Calculated properties

With HSE06 on r²SCAN geometries, we obtain for an O atom (bonded to 4 In; 2.71 Å from the defect) at an O vacancy holding two H (charge 0; as two H on metals; the missing O was bonded to 3 In; nearest metals In at 1.8 Å, In at 2.3 Å, In at 2.4 Å, In at 3.1 Å and In at 3.3 Å) in amorphous In-Zn oxide (In:Zn = 5:1) (remark: such values missed their lab check; a learned potential made the glass) a quadrupole coupling C_Q of ¹⁷O of 2.69 MHz.

With optB86b-vdW on r²SCAN geometries, we obtain for In diffusion via vacancies in AlCTa₂ (P6₃/mmc) (substitutional on the Al site, paired with V_Al) (remark: not checked against measurements; activation energies built on it missed their lab check) a migration barrier (within the (001) plane) of 0.65 eV and a top of the highest hop in which the guest moves (above the lowest guest-vacancy pair) of 0.57 eV.

With r²SCAN+rVV10, we obtain for a bilayer of GaSe-type GaInTe2 (Te-In-Ga-Te from the bottom) on GaSe-type GaInTe2 (Te-Ga-In-Te from the bottom) with its upper layer shifted 1/6 of the cell's long diagonal from AbbA AccA stacking (sites lettered from the bottom, anions in capitals, AbbA BaaB is at 1/3) (remark: not checked against measurements) an energy relative to AbbA BaaB stacking of 55.34 meV per unit cell and an interlayer spacing between the facing atomic planes of 3.897 Å.

Calculations on Ti(CH₃)Cl₃ + Si₂Cl₆ → Ti(SiCl₃)(CH₃)Cl₂ + SiCl₄ (silylation, gas phase) with PBE0-D3(BJ)//ωB97X-D3(BJ) (remark: not checked against measurements) yield a reaction enthalpy at 298 K of 89.1 kJ/mol.

Calculations on a Si–N defect pair (Si_Y–N_O) in C-type O₃Y₂ (charge +3, C1 symmetry, local vibrational mode: the 2nd highest of 5) with PBEsol at r²SCAN's lattice (remark: its lab check passed, but had no case like this) yield a harmonic wavenumber of 871 cm-1.

With ωB97X-D3(BJ), we obtain for Ir(Me-amd)(CO)₂ + HCl → IrCl(CO)₂ + HMe-amd (gas phase) (HMe-amd: N,N'-dimethylacetamidine, Me-amd: N,N'-dimethylacetamidinate) an activation entropy at 298 K and 1 bar (from separated reactants, singlet path) of -161.9 J/(mol K) and a zero-point contribution to the activation enthalpy (from separated reactants, singlet path) of 12.5 kJ/mol.

Calculations on gaseous ZnCl2(PMe3) (name: dichloro(trimethylphosphine)zinc) with binary-encounter-Bethe (BEB) theory on G0W0 levels//ωB97X-D3(BJ) (remark: not checked against measurements) yield a total electron-impact ionization cross section at 70 eV of 22.6 Å², a total electron-impact ionization cross section at 100 eV of 21.9 Å², a total electron-impact ionization cross section at 200 eV of 17.5 Å², a total electron-impact ionization cross section at 500 eV of 10.5 Å² and a total electron-impact ionization cross section at 1000 eV of 6.45 Å².

Calculations on a Ga atom (bonded to 4 O at 1.84 to 1.89 Å) in amorphous In-Ga-Zn-O (In:Ga:Zn = 10:1:1) (defect-free, melt-quenched sample 5) with DFT (r2SCAN) (remark: such values missed their lab check; a learned potential made the glass) yield a quadrupole coupling C_Q of ⁷¹Ga of -15.9 MHz and a field-gradient asymmetry η of 0.13.

Calculations on Al randomly substituted for Nb in AlNb₃ (Pm3̄n) (6.2 defects per 100 lattice sites, i.e. 8% of the Nb sublattice) with DFT (PBEsol) yield a root-mean-square displacement of the atoms from their lattice sites of 0.05 Å and a largest principal strain against the perfect crystal at equal volume (in any cell, uncertain by up to 2 points) of 0.5 %.

With r²SCAN ΔSCF on r²SCAN+rVV10 geometries, we obtain for a surface F atom (bonded to 2 Hf; 0.3 Å below the adsorbate-free surface's top heavy atom; one of 3 alike) beside intact adsorbed Ta(NMe2)5 on fluorinated monoclinic HfO2(-111), with 18.3 F per nm² (coverage 0.76 per nm²) (remark: its lab check passed, but had no case like this; the surface is metastable, as it has a lower form; a bond of the surface opens) a core-level F 1s binding energy (from the vacuum level of the adsorbate-free surface, calibrated to one measured line) of 692.43 eV.

Calculations on a Mg–Hf defect pair (Mg_Al–Hf_Al) in corundum (Al₂O₃) (lowest formation energy configuration for each q) with hybrid DFT (HSE06) (remark: the supercell may bias an open shell's anisotropy; not checked against measurements) yield a slope of the formation energy with tensile biaxial strain in the (001) plane (charge -1, Fermi level at the valence band top) of -603 meV/% and a slope of the formation energy with tensile strain under uniaxial stress along [100] (charge -1, Fermi level at the valence band top) of -211 meV/%.

Calculations on the AlI₃* → AlI₂* + I* step on Al₃Ti(110) with Al termination and 6.4 I per nm² preadsorbed (slab area 1.4 × 10⁻¹⁴ cm² per cell) with harmonic transition-state theory on rev-vdW-DF2 (remark: this method missed its lab check on clean surfaces' barriers; the layer rearranges into a higher form than its reference, and a lower one may exist; an adsorbed state may be short-lived; it may split as it lands; the layer has a lower arrangement that the search missed; the surface itself rearranges; only an estimate, as no saddle converged; may be too fast, as any rise to the separated fragments isn't counted; the reactant is unbound in this method, so this means little) yield a log10 of the forward rate constant in s⁻¹ (200 °C) of 4.7, a log10 of the forward rate constant in s⁻¹ (300 °C) of 6.0 and a log10 of the forward rate constant in s⁻¹ (400 °C) of 6.9.

With hybrid DFT (HSE06), we obtain for Ni on Zn's site in Zn2SnO4 (P4122) (on the 4a site with 6 O neighbours at a mean 2.13 Å) a distance from the Ni atom to its nearest neighbour, O (charge +2) of 1.89 Å, a displacement of the Ni atom from the lattice site (charge +2) of 0.13 Å, a distance from the Ni atom to its nearest neighbour, O (charge +1) of 1.91 Å, a displacement of the Ni atom from the lattice site (charge +1) of 0.11 Å, a distance from the Ni atom to its nearest neighbour, O (charge 0) of 2.06 Å and a displacement of the Ni atom from the lattice site (charge 0) of 0.08 Å.

Calculations on Co (P6₃/mmc) ((0001)[11̄00] shear at a constant hydrostatic pressure of 4 GPa, other stress components relaxed, stress and strain relative to the hydrostatic state) with DFT (PBEsol) yield a strain enthalpy (at 14% shear strain) of 51.3 meV/atom.

With DD-PBE0, we obtain for H_i defect in amorphous In-W oxide, cation ratio In:W = 5:1 (realization no. 5 of the 165-atom cell) (remark: a learned potential made the glass; the activation energy is too high, to judge by measurements on In-Ga-Zn oxides) a long-range migration barrier from the deepest site (charge +1) of 1.09 eV.

Calculations on an In atom (bonded to 5 O; 2.83 Å from the defect) at an O vacancy (charge 0; the missing O was bonded to 4 In; nearest metals In at 1.9 Å, In at 2.3 Å, In at 2.6 Å, In at 2.6 Å and In at 2.8 Å) in amorphous In-Ga-Zn-O (In:Ga:Zn = 3:1:1) with DFT (r2SCAN) (remark: not checked against measurements; a learned potential made the glass; it may ionize in a larger cell; with the core hole its sign may differ) yield an initial-state In 1s binding-energy shift (relative to its element's mean in the defect-free film) of -0.42 eV and an initial-state In 1s binding-energy shift (relative to the same atom without the defect) of 0.01 eV.

Calculations on a regular near-interface Si-N bond for nitrided SiO₂ on polar-face 4H-SiC (0.3 Å into the amorphous SiO2 from interface 1, the Si face, (0001), of 4H-SiC against nitrided SiO2, total charge 0, reaction: among the atoms of Si-N + HCl, a step that breaks Si-C and Cl-H and forms Si-Cl, Si-C and N-H) with HISS (remark: one path at one site in one model; a more direct path may be much lower; more than one step, with one saddle converged; the reactants have a lower arrangement; not checked against measurements) yield a forward barrier of 0.40 eV.

Calculations on thermal ALD of Ni2Al3 on Al-terminated Ni2Al3(10-11) from Ni(CH2CHCH2)2, then AlH(CH3)2 (doses: 10 Pa for 2 s then 100 Pa for 10 s, with 5 s purges) with a mean-field microkinetic model on optB88-vdW//rev-vdW-DF2 (worse than guessing on published processes) (remark: this model missed its lab check; growth from the precursor alone may be false; the precursor already loosens a ligand as it lands; the model has no sink for the precursor's carbon, so any that stays limits growth; growth, with solid C favoured; the co-reactant alone keeps depositing its own metal) yield a net Al growth per cycle (100 °C) of 5.4 atoms/nm² and a net Ni growth per cycle (100 °C) of 3.6 atoms/nm².

Calculations on the Ar interstitial (Arᵢ) in HfO₄Zr (Cmmm) with DD-RSH-CAM (remark: the guest may have taken a host atom's site; this charge state isn't settled) yield a distance from the Ar atom to its nearest neighbour, Hf (charge +2) of 2.52 Å.

Calculations on a B atom (in BCl2; bonded to 2 Cl, and to F of the surface) of reacted BCl3 (split into BCl2F (with F from the slab, with no bond to the surface) and Cl (on Si)) on fully F-covered Si(111) (one terminal F per top Si) (surface coverage 0.87 nm⁻²) with r²SCAN ΔSCF on r²SCAN+rVV10 geometries (remark: not checked against measurements; an idealized termination; other products may be lower) yield a core-level B 1s binding-energy shift (relative to B bonded to 3 Cl in gaseous BCl3) of -0.08 eV, an initial-state part of the B 1s shift (relative to B bonded to 3 Cl in gaseous BCl3) of 0.28 eV and a final-state (screening) part of the B 1s shift (relative to B bonded to 3 Cl in gaseous BCl3) of -0.36 eV.

With hybrid DFT (HSE06), we obtain for a Ga dopant on a P site (Ga_P) in ZB InP (charge -1, spin 1/2, about C1 symmetry, nucleus: In with 1 Ga at 2.52 Å and 3 P at 2.58 to 2.59 Å, 2.52 Å from the atom with the most spin) (remark: the isotropic part lacks core polarization) an isotropic ¹¹⁵In hyperfine coupling a of -132 MHz and an axial ¹¹⁵In hyperfine coupling b (A∥ = a + 2b) of -1.07 MHz.

With r²SCAN with a full core hole, we obtain for an O atom (of a hydroxyl; neighbours Zn at 1.94 Å (which has 4 O), Zn at 2.14 Å (5 O), Zn at 2.16 Å (4 O); H at 0.967 Å; 0.97 Å from the defect) at interstitial H (charge +1; as a hydroxyl; nearest metals Zn at 2.5 Å, Zn at 2.6 Å, Zn at 2.6 Å, Zn at 2.9 Å and Zn at 3.0 Å) in amorphous In-Ga-Zn-O (In:Ga:Zn = 1:1:2) (broadened by 1 eV, energy scale aligned to the experimental peak of ZnO) (remark: such values missed their lab check; a learned potential made the glass; includes a lasting rearrangement of the glass) an onset of the O K-edge absorption (where the cross-section reaches 0.25 Mb) of 533.14 eV, a centroid of the O K-edge absorption (over 528 to 548 eV) of 539.37 eV, a peak energy of the O K-edge absorption (1st of 3 peaks) of 535.9 eV, a peak energy of the O K-edge absorption (2nd of 3 peaks) of 543.5 eV and a peak energy of the O K-edge absorption (3rd of 3 peaks) of 546.0 eV.

With rev-vdW-DF2, we obtain for the splitting of adsorbed CH₃CH(CH₂)CH₃ into adsorbed CH₃C(CH₂)CH₃ and one hydrogen adatom on Al-terminated Al₃Ta(110) with aluminum predeposited at an areal density of 17.2 atoms/nm² (slab area 1.4 × 10⁻¹⁴ cm² per cell) a C-H distance in the transition state (breaking bond) of 1.94 Å, a magnitude of the transition state's imaginary frequency (rigid slab) of 216 cm-1, a net Bader charge on the adsorbate in the transition state of -0.86 e and a zero-point correction to the forward barrier of -0.17 eV.

Calculations on an Co atom dissolved interstitially in amorphous Ta₂O₅ (q = 0, ensemble mean over amorphous models, lowest-energy site in each) with DFT (r2SCAN) (remark: this method missed its lab check; a learned potential made the glass; charge or spin leaves the guest in some cells; an electronic state is unsure) yield a distance from Co to its nearest atom of 1.93 Å.